First-principles data

- EuH2 (Pnma), (001) surface, 6.9 Å film: GGA-PBEsol ionization potential 2.3 eV
- KIrF6, film with its surfaces parallel to the (11-20) planes, film thickness ~8 Å, plane indexed on the ordered lattice, Br replacing the outermost F atoms: LDA ionization potential 6.1 eV
- Ba2HfOS3 (Immm), (010) surface, 12.4 Å film: LDA ionization potential 4.4 eV
- MnZn2N3 (Cmc21), (100) surface plane, film 4.7 angstroms in thickness: HSE (remark: not the ground state; doubtful: this k-mesh is coarse for a metal) ionization potential 5.2 eV
- CsCdBiBr6 (P312), (11-20) surface plane, film 14.5 angstroms in thickness: GGA-PBEsol ionization potential 6.8 eV
- BiGaTeO6 (P312), (11-20) surface plane, film 5.2 angstroms in thickness: TM ionization potential 7.2 eV
- Cs2SnBrI3 (Immm), (100) surface plane, film 8.6 angstroms in thickness: r2SCAN+D3(BJ) ionization potential 4.6 eV
- LuPO4 (I41/a), (001) surface plane, film 8.2 angstroms in thickness: HISS ionization potential 9.2 eV
- TaMoReS6, neutral Mo-on-S antisite (next to 1 Re and 2 Ta) in a sheet, 27-atom cell: r2SCAN+rVV10 (remark: doubtful) ionization potential 5.5 eV
- Tl4InBr5 (I4/m), (110) surface, 7.3 Å film: SCAN+rVV10 ionization potential 5.3 eV
- InGa4P2Sb3 (R3m), (11-20) surface, 4.2 Å film: GGA-PBEsol ionization potential 5.1 eV
- Pb4S3Se (Pmmn), (100) surface, 4.2 Å film: GGA-PBEsol ionization potential 4.8 eV